{"formula": "Cd3ZnSe4", "sg": "P3m1, no. 156", "case": "+1.5% shear, axes [11-20] and [1-100]", "xc": "PBE", "average nearest-neighbour interatomic distance [Å]": 2.606, "smallest first-neighbour distance of selenium [Å]": 2.487, "maximum first-shell bond length around selenium [Å]": 2.686}